Computed values

| Crystal | Symmetry | System | Functional | Near-Fermi-level density of states (DOS, window half-width ≈ 0.2 eV) [states/eV per atom] |
|---|---|---|---|---|
| orthorhombic TiIn2(1 0 0) surface | Cmmm, No. 65 | 4.2-Å-thick slab | DFT-r2SCAN | 1.155 |